Crystal & Case & Functional & Remark & C_Q (e²qQ/h) of ²H [MHz] & EFG asymmetry parameter η \\
\hline
amorphous Ga-Zn oxide (Ga:Zn = 1:1) & H atom (neighbours Ga at 1.57 Å (which has 3 O), Ga at 1.85 Å (3 O); nearest O at 2.51 and 2.72 Å; H at 2.08 Å) at an O vacancy holding two H (charge 0; as two H on metals; the missing O was bonded to 2 Ga and 1 Zn; nearest metals Ga at 1.7 Å, Ga at 2.0 Å, Zn at 2.4 Å, Zn at 3.0 Å and Zn at 3.3 Å) & HSE06 on r²SCAN geometries & such values missed their lab check, which had only other elements; a learned potential made the glass & 0.103 & 0.06 \\
Ga-Zn-O in the amorphous phase (Ga:Zn at. ratio 1:5) & H atom (neighbours Zn at 1.63 Å (which has 3 O), Zn at 1.77 Å (4 O); nearest O at 2.57 and 2.66 Å) at an O vacancy holding two H (charge 0; as two H on metals; the missing O was bonded to 4 Zn; nearest metals Zn at 2.0 Å, Zn at 2.1 Å, Zn at 2.4 Å, Zn at 2.8 Å and Zn at 2.9 Å) & HSE06 on r²SCAN geometries & such values missed their lab check, which had only other elements; a learned potential made the glass; includes a lasting rearrangement of the glass; the sign means little, as η is near 1 & 0.046 & 0.91 \\
In-Ga-O in the amorphous phase (In:Ga at. ratio 2:1) & H atom (neighbours Ga at 1.75 Å (which has 5 O), Ga at 1.79 Å (3 O); nearest O at 2.43 and 2.50 Å) at an O vacancy holding one H (charge -1; as H on metal; the missing O was bonded to 2 In and 1 Ga; nearest metals Ga at 1.5 Å, In at 2.0 Å, In at 2.6 Å, In at 3.2 Å and Ga at 3.2 Å) & r2SCAN & such values missed their lab check, which had only other elements; a learned potential made the glass; it may ionize in a larger cell; metals trap two of the electrons, and in HSE06 such forms are almost never as stable as charge +1 & 0.064 & 0.18 \\
In-Ga-O in the amorphous phase (In:Ga at. ratio 1:2) & H atom (neighbours Ga at 1.55 Å (which has 4 O); nearest O at 2.75 and 2.82 Å; H at 2.13 Å) at an O vacancy holding two H (charge +2; as one H on metal and a hydroxyl; the missing O was bonded to 2 In and 1 Ga; nearest metals Ga at 1.9 Å, In at 2.7 Å, Ga at 3.0 Å, Ga at 3.2 Å and In at 3.4 Å) & r2SCAN & such values missed their lab check, which had only other elements; a learned potential made the glass & 0.075 & 0.04 \\
amorphous In-Ga-Zn-O (In:Ga:Zn = 3:1:2) & H atom (of a hydroxyl; nearest O at 0.973 and 2.11 Å; its O has Zn at 1.92 Å (which has 4 O), Zn at 2.03 Å (5 O), Zn at 2.15 Å (4 O)) at interstitial H (charge +1; as a hydroxyl; nearest metals Zn at 2.4 Å, Zn at 2.5 Å, Zn at 2.7 Å, Zn at 2.8 Å and Ga at 3.1 Å) & LAK on r²SCAN geometries & such values missed their lab check, which had only other elements; a learned potential made the glass & 0.276 & 0.04 \\
amorphous In-Ga-Zn-O (In:Ga:Zn = 2:3:1) & H atom (of a hydroxyl; nearest O at 0.971 and 2.51 Å; its O has Ga at 1.93 Å (which has 4 O), Ga at 2.17 Å (5 O)) at interstitial H (charge +1; as a hydroxyl; nearest metals Ga at 2.4 Å, Ga at 2.7 Å, Ga at 2.7 Å, Ga at 3.4 Å and In at 3.5 Å) & HSE06 on r²SCAN geometries & such values missed their lab check, which had only other elements; a learned potential made the glass & 0.286 & 0.04 \\
amorphous In-Ga-Zn-O (In:Ga:Zn = 5:1:6) & H atom (neighbours Ga at 1.55 Å (which has 3 O); nearest O at 2.59 and 2.76 Å) at an O vacancy holding two H (charge 0; as one H on metal and a hydroxyl; the missing O was bonded to 2 In and 1 Ga; nearest metals Ga at 1.9 Å, In at 2.3 Å, In at 2.5 Å, Zn at 3.2 Å and Zn at 3.8 Å) & r2SCAN & such values missed their lab check, which had only other elements; a learned potential made the glass; it may ionize in a larger cell & 0.079 & 0.10 \\
In2O3 (amorphous) & H atom (of a hydroxyl; nearest O at 0.981 and 1.74 Å; its O has In at 2.10 Å (which has 5 O), In at 2.27 Å (6 O)) at interstitial H (charge +1; as a hydroxyl; nearest metals In at 2.6 Å, In at 2.6 Å, In at 2.6 Å, In at 2.7 Å and In at 2.8 Å) & LAK on r²SCAN geometries & such values missed their lab check, which had only other elements; a learned potential made the glass & 0.235 & 0.06 \\
amorphous In-Ga-Zn-O (In:Ga:Zn = 2:1:2) & H atom (neighbours Zn at 1.65 Å (which has 3 O), Zn at 1.69 Å (3 O); nearest O at 2.43 and 2.76 Å) at an O vacancy holding one H (charge -1; as H on metal; the missing O was bonded to 2 In and 2 Zn; nearest metals In at 2.0 Å, Zn at 2.0 Å, In at 2.1 Å, Zn at 2.3 Å and Ga at 3.4 Å) & r2SCAN & such values missed their lab check, which had only other elements; a learned potential made the glass; it may ionize in a larger cell; metals trap two of the electrons, and in HSE06 such forms are almost never as stable as charge +1 & 0.072 & 0.24 \\
amorphous In-Ga-Zn oxide (In:Ga:Zn = 1:1:2) & H atom (neighbours Zn at 1.76 Å (which has 4 O), Zn at 1.77 Å (4 O); nearest O at 2.50 and 2.52 Å) at interstitial H (charge -1; as H on metal; nearest metals Zn at 1.8 Å, Zn at 1.8 Å, Zn at 2.5 Å, Zn at 2.7 Å and In at 3.0 Å) & LAK on r²SCAN geometries & such values missed their lab check, which had only other elements; a learned potential made the glass; usually not the lowest form at this charge & -0.032 & 0.76 \\
amorphous In-Ga-Zn oxide (In:Ga:Zn = 1:4:1) & H atom (neighbours Ga at 1.77 Å (which has 5 O), In at 1.87 Å (5 O), Ga at 2.16 Å (4 O); nearest O at 2.33 and 2.46 Å) at interstitial H (charge -1; as H on metal; nearest metals Ga at 1.8 Å, In at 1.9 Å, Ga at 2.2 Å, Ga at 3.2 Å and Ga at 3.3 Å) & HSE06 on r²SCAN geometries & such values missed their lab check, which had only other elements; a learned potential made the glass; usually not the lowest form at this charge; includes a lasting rearrangement of the glass & 0.067 & 0.41 \\
amorphous In-Ga-Zn-O (In:Ga:Zn = 3:2:1) & H atom (of a hydroxyl; nearest O at 0.976 and 1.80 Å; its O has In at 2.12 Å (which has 6 O), In at 2.26 Å (6 O)) at interstitial H (charge +1; as a hydroxyl; nearest metals Ga at 2.5 Å, In at 2.6 Å, In at 2.7 Å, In at 2.8 Å and In at 2.8 Å) & HSE06 on r²SCAN geometries & such values missed their lab check, which had only other elements; a learned potential made the glass & 0.255 & 0.01 \\
In-Zn-O in the amorphous phase (In:Zn at. ratio 1:2) & H atom (of a hydroxyl; nearest O at 0.968 and 2.46 Å; its O has In at 2.10 Å (which has 6 O), Zn at 2.11 Å (4 O), Zn at 2.43 Å (5 O)) at interstitial H (charge +1; as a hydroxyl; nearest metals Zn at 2.5 Å, In at 2.6 Å, Zn at 2.6 Å, Zn at 2.6 Å and In at 3.0 Å) & r2SCAN & such values missed their lab check, which had only other elements; a learned potential made the glass; includes a lasting rearrangement of the glass & 0.298 & 0.04 \\
amorphous In-Ga-Zn-O (In:Ga:Zn = 2:1:3) & H atom (neighbours Ga at 1.57 Å (which has 3 O), Zn at 1.99 Å (4 O); nearest O at 2.41 and 2.82 Å) at an O vacancy holding one H (charge +1; as H on metal; the missing O was bonded to 1 Ga and 2 Zn; nearest metals Ga at 1.8 Å, Zn at 1.9 Å, Zn at 2.1 Å, Zn at 2.9 Å and Ga at 3.3 Å) & r2SCAN & such values missed their lab check, which had only other elements; a learned potential made the glass & 0.087 & 0.09 \\
amorphous In-Ga-Zn oxide (In:Ga:Zn = 1:2:1) & H atom (neighbours Ga at 1.60 Å (which has 3 O), Zn at 1.96 Å (3 O); nearest O at 2.67 and 2.73 Å) at an O vacancy holding one H (charge -1; as H on metal; the missing O was bonded to 1 In, 1 Ga and 1 Zn; nearest metals Ga at 1.8 Å, Zn at 2.1 Å, In at 2.6 Å, Zn at 3.0 Å and Ga at 3.2 Å) & LAK on r²SCAN geometries & such values missed their lab check, which had only other elements; a learned potential made the glass; it may ionize in a larger cell; metals trap two of the electrons, and in HSE06 such forms are almost never as stable as charge +1 & 0.079 & 0.10 \\
Ga-Zn-O in the amorphous phase (Ga:Zn at. ratio 1:2) & H atom (of a hydroxyl; nearest O at 0.974 and 2.00 Å; its O has Ga at 1.94 Å (which has 3 O), Ga at 1.99 Å (5 O)) at interstitial H (charge -1; as a hydroxyl; nearest metals Ga at 2.3 Å, Ga at 2.5 Å, Ga at 2.5 Å, Zn at 3.0 Å and Zn at 3.5 Å) & r2SCAN & such values missed their lab check, which had only other elements; a learned potential made the glass; metals trap two of the electrons, and in HSE06 such forms are almost never as stable as charge +1 & 0.265 & 0.11 \\
amorphous In-Ga-Zn oxide (In:Ga:Zn = 3:1:1) & H atom (of a hydroxyl; nearest O at 1.023 and 1.45 Å; its O has Ga at 1.88 Å (which has 4 O), Zn at 2.15 Å (5 O), In at 2.32 Å (6 O)) at interstitial H (charge +1; as a hydroxyl; nearest metals In at 2.5 Å, Ga at 2.6 Å, Zn at 2.6 Å, In at 2.6 Å and In at 2.7 Å) & HSE06 on r²SCAN geometries & such values missed their lab check, which had only other elements; a learned potential made the glass & 0.141 & 0.05 \\
amorphous In-Ga-Zn-O (In:Ga:Zn = 2:1:1) & H atom (neighbours In at 1.87 Å (which has 5 O), In at 1.94 Å (4 O); nearest O at 2.62 and 2.74 Å) at an O vacancy with one H 2.2 Å away (charge -1; as H on metal; the missing O was bonded to 1 In and 2 Ga; the metals nearest to the vacant site are Ga at 1.0 Å, Ga at 1.8 Å, In at 2.7 Å, In at 3.0 Å and Zn at 3.4 Å) & r2SCAN & such values missed their lab check, which had only other elements; a learned potential made the glass; metals trap two of the electrons, and in HSE06 such forms are almost never as stable as charge +1 & 0.061 & 0.15 \\
In-Ga-O in the amorphous phase (In:Ga at. ratio 1:1) & H atom (neighbours Ga at 1.67 Å (which has 4 O), In at 2.22 Å (4 O); nearest O at 2.52 and 2.56 Å) at an O vacancy holding two H (charge +2; as one H on metal and a hydroxyl; the missing O was bonded to 2 In and 2 Ga; nearest metals Ga at 2.0 Å, In at 2.3 Å, Ga at 2.3 Å, In at 3.0 Å and In at 3.3 Å) & r2SCAN & such values missed their lab check, which had only other elements; a learned potential made the glass & 0.061 & 0.09 \\
amorphous In-Ga-Zn-O (In:Ga:Zn = 1:1:4) & H atom (of a hydroxyl; nearest O at 1.002 and 1.59 Å; its O has Zn at 2.04 Å (which has 5 O), Zn at 2.04 Å (4 O), Zn at 2.09 Å (4 O)) at interstitial H (charge -1; as a hydroxyl; nearest metals Zn at 2.3 Å, Zn at 2.5 Å, Zn at 2.5 Å, Zn at 2.6 Å and Ga at 2.9 Å) & HSE06 on r²SCAN geometries & such values missed their lab check, which had only other elements; a learned potential made the glass; it may ionize in a larger cell; metals trap two of the electrons, and in HSE06 such forms are almost never as stable as charge +1; includes a lasting rearrangement of the glass & 0.185 & 0.06 \\
a-InGaZnO4 (cooling rate 3 K/ps) & H atom (neighbours In at 1.76 Å (which has 4 O); nearest O at 2.60 and 2.62 Å) at an O vacancy holding two H (charge 0; as two H on metals; the missing O was bonded to 2 In and 2 Zn; nearest metals In at 2.0 Å, Zn at 2.0 Å, Zn at 2.2 Å, In at 2.7 Å and Ga at 3.3 Å) & LAK on r²SCAN geometries & such values missed their lab check, which had only other elements; a learned potential made the glass & 0.054 & 0.23 \\
amorphous In-Ga-Zn-O (In:Ga:Zn = 4:1:1) & H atom (neighbours In at 1.80 Å (which has 5 O), In at 2.18 Å (4 O); nearest O at 2.54 and 2.55 Å) at an O vacancy with one H 4.0 Å away (charge -1; as H on metal; the missing O was bonded to 4 In; the metals nearest to the vacant site are In at 1.7 Å, In at 1.9 Å, In at 2.0 Å, Zn at 3.7 Å and Ga at 3.8 Å) & HSE06 on r²SCAN geometries & such values missed their lab check, which had only other elements; a learned potential made the glass; metals trap two of the electrons, and in HSE06 such forms are almost never as stable as charge +1 & 0.060 & 0.20 \\
In-Zn-O in the amorphous phase (In:Zn at. ratio 1:5) & H atom (neighbours Zn at 1.61 Å (which has 3 O), Zn at 1.68 Å (3 O), Zn at 2.13 Å (5 O); nearest O at 2.50 and 2.54 Å) at an O vacancy with one H 4.0 Å away (charge -1; as H on metal; the missing O was bonded to 4 Zn; the metals nearest to the vacant site are In at 1.9 Å, Zn at 2.0 Å, Zn at 2.0 Å, Zn at 2.0 Å and In at 3.2 Å) & LAK on r²SCAN geometries & such values missed their lab check, which had only other elements; a learned potential made the glass; it may ionize in a larger cell; metals trap two of the electrons, and in HSE06 such forms are almost never as stable as charge +1 & 0.090 & 0.28 \\
amorphous In-Ga-Zn-O (In:Ga:Zn = 10:1:1) & H atom (neighbours In at 1.87 Å (which has 4 O), In at 1.87 Å (5 O); nearest O at 2.61 and 2.71 Å) at an O vacancy holding two H (charge 0; as two H on metals; the missing O was bonded to 2 In and 1 Ga; nearest metals In at 1.8 Å, In at 2.1 Å, Ga at 2.9 Å, In at 3.2 Å and In at 3.5 Å) & HSE06 on r²SCAN geometries & such values missed their lab check, which had only other elements; a learned potential made the glass & 0.074 & 0.08 \\